| Crystal | Symmetry | Case | Theory | Remark | Result |
|---|---|---|---|---|---|
| Mn at the Σ5 (210)[001] symmetric tilt grain boundary of Rh (fcc) | - | occupying Rh lattice sites, 3.1 solutes per nm² | PBEsol + Landauer transport | the same calculation in r2SCAN missed its lab check on pure metals' clean boundaries; what a magnetic solute adds depends strongly on the functional; may not be converged | added area-specific resistance vs. the undoped boundary 0.099 fΩ m²; resistance–area product (RA) 0.417 fΩ m²; electron reflection coefficient R (mean) 49.4 %; areal Landauer conductance 1.185 ×10¹⁵ S/m² |
| the reaction CH3NC(CH3)NCH2* + O* → CH3NC(CH3)NCH* + OH* on Ir(111) | - | - | harmonic transition-state theory on optB88-vdW//rev-vdW-DF2 | the same calculation in rev-vdW-DF2 missed its lab check on barriers | log10 of the forward rate constant in s⁻¹ at 200 °C, per site at unit coverages -0.3; log10 of the forward rate constant in s⁻¹ at 300 °C, per site at unit coverages 2.0; log10 of the forward rate constant in s⁻¹ at 400 °C, per site at unit coverages 3.7; common logarithm of the rate constant of the back reaction in s⁻¹ per site, at 300 °C and unit coverages 5.4 |
| gas-phase dissociation C6F5 → C6F4 (SMILES Fc1c#cc(F)c(F)c1F) + F | - | parent molecule: pentafluorophenyl radical | B2GP-PLYP-D3(BJ)//ωB97X-D3(BJ) | not checked against measurements | bond dissociation energy (BDE) at 0 K 3.71 eV |
| amorphous In-Ga-Zn oxide (In:Ga:Zn = 1:3:2) | - | nearest metal to an H on metal at an O vacancy holding one H (charge -1; with two electrons trapped on metals) | HSE06 ΔSCF on r2SCAN geometries | not checked against measurements; a learned potential made the glass; some sites may ionize in a larger cell; some sites aren't minima in HSE06; some sites include a lasting rearrangement of the glass; most sites are probably less stable than at charge +1 | 1σ width of the Zn 2p core-level shift (CLS) distribution for the 6 sites where that species is Zn 0.24 eV |
| ordered In₀.₇₅Al₀.₂₅As | P4̄3m, cubic | carbon-on-arsenic substitution (CAs), ordered structure, atoms exchanged with the bulk elements | HSE06 hybrid DFT | not checked against measurements | defect formation energy at mid-gap 3.13 eV; most stable charge state with the Fermi level at midgap -1 e; formation energy (charge -1, Fermi level at VBM) 3.65 eV |
| BF₃ adsorbate on a dried a-SiO₂ slab with strained, exposed Si and 1.4 free OH groups/nm² | - | non-dissociative adsorption, θ = 0.69 nm⁻² | RPBE-D3//r2SCAN+rVV10 | the same calculation in r2SCAN+rVV10 missed its lab check; one small patch, and a learned potential made the glass; the surface is metastable, as it has a lower form; at best metastable, as a reacted form is lower in r2SCAN+rVV10 | E_slab+ads − E_slab − E_ads,free -0.34 eV |
| bare (110)-oriented molybdenum surface | - | N atom (bonded to 2 C and Hf) of intact adsorbed Hf(NMe2)4, adsorbate coverage of 0.89 per nm² | PBEsol ΔSCF on r2SCAN+rVV10 geometries | its lab check passed, but had no case like this; the hole is probably overscreened in this small cell; a charge-transfer final state, so the main line may lie higher | N 1s binding energy (referenced to the Fermi level, calibrated to one measured line) 398.43 eV |
| reduced-density amorphous InGaZnO₄ (ρ = 4.75 g cm⁻³) | - | In atom (neighbours O at 2.07, 2.08, 2.11, 2.12 and 2.22 Å; nearest metal Zn at 3.12 Å; 2.6 Å from the defect) at interstitial H (charge 0; as H on metal; nearest metals In at 2.3 Å, In at 2.5 Å, In at 2.6 Å, Ga at 2.7 Å and In at 2.8 Å) | HSE06 on r2SCAN geometries | a learned potential made the glass; the structure isn't a minimum in HSE06; this method's Ga and In couplings were 30 to 70% too small in two measured radicals; the isotropic part lacks core polarization; this form is never the stable one in HSE06 | isotropic ¹¹⁵In HFCC -104 MHz; principal value of A(¹¹⁵In) with the smallest magnitude -101 MHz; A_mid(¹¹⁵In) (hyperfine principal value of intermediate magnitude) -103 MHz; A_max(¹¹⁵In) (hyperfine principal value of largest magnitude) -107 MHz |
| the Σ11 (332)[1-10] symmetric tilt grain boundary in fcc Ag | - | - | RPBE | the same calculation in r2SCAN missed its lab check | grain-boundary energy, γGB 0.343 J/m^2 |
| SiC | F4̄3m, cubic | Cu interstitial at the (111) coherent twin boundary, rotational twin, defect charge q = +1 | HSE06 on r2SCAN geometries | not checked against measurements | minimum segregation energy over sites in the planar fault, for the side of the polar fault on which the defect has the lower energy, negative if bound to the fault 0.124 eV; minimum segregation energy over sites near the planar fault, for the side of the polar fault on which the defect has the lower energy, negative if bound to the fault 0.020 eV |
| the aqueous cleavage of the Ge-H bond of Ge(OH)3-H by water | - | 3 further explicit waters, in pure water, associative path | ωB97M-V/C-PCM//B3LYP-D4 | this method missed its lab check; in ωB97M-V/SMD it lies below a neighboring minimum, so is no barrier from that side | relative Gibbs free energy of TS1 (Ge-O bond forming and 2 H transfers, 25 °C, separated reactants set to zero) 78.1 kJ/mol |
| HfN | Fm3̄m, cubic | ruthenium-on-hafnium substitution (RuHf) | RPBE on r2SCAN geometries | not checked against measurements | heat of solution of ruthenium (references: bulk Ru and bulk Hf) 3.84 eV |
| bare (001) surface of monoclinic HfO₂ | - | surface O atom (bonded to 4 Hf; 2.0 Å below the surface's top heavy atom; one of 4 alike) | HSE06 ΔSCF on r2SCAN+rVV10 geometries | its lab check passed, but had no case like this; the surface is metastable, as it has a lower form | O 1s photoelectron peak position on a vacuum-referenced binding-energy scale calibrated with one experimental line 536.37 eV; XPS chemical shift of O 1s from the substrate component 0.32 eV |
| Si | Fd3̄m, cubic | primary Si recoil, 144-atom simulation box at 0 K, 4 bonded Si neighbours, knock-on along [1 -0.62 0.12] at 43° to the direction towards one of them, Si atom 3.7 Å forward along the recoil axis and 1.0 Å off it | r2SCAN molecular dynamics | not checked against measurements; may be too low, as the damage wasn't relaxed; from the kinematics of one head-on collision with a free atom | threshold Xe ion energy for any lasting displacement damage 28.2 eV; E_min of electrons to transfer Ed (any surviving defect) 179 keV |
| amorphous Ga-Zn-O with Ga:Zn = 1:5 | - | H atom (neighbours Zn at 1.63 Å (which has 3 O), Zn at 1.67 Å (3 O); nearest O at 2.76 and 2.80 Å) at an O vacancy holding one H (charge +1; as H on metal; the missing O was bonded to 4 Zn; nearest metals Zn at 1.7 Å, Zn at 2.1 Å, Zn at 2.7 Å, Zn at 2.7 Å and Ga at 3.2 Å) | HSE06 on r2SCAN geometries | such values missed their lab check, which had only other elements; a learned potential made the glass | quadrupolar coupling C_Q(²H) 0.052 MHz; η (EFG) 0.86 |
| an isolated pair of neutral Sb and Pb atoms | - | lowest electronic state found, relative to the separate atoms | scalar-relativistic LDA | not checked against measurements | E_int at R = 0.4 Å 8968.9 eV; E_int at R = 0.45 Å 6296.7 eV; E_int at R = 0.5 Å 4578.7 eV; E_int at R = 0.6 Å 2580.5 eV; E_int at R = 0.7 Å 1499.8 eV; E_int at R = 0.8 Å 906.9 eV |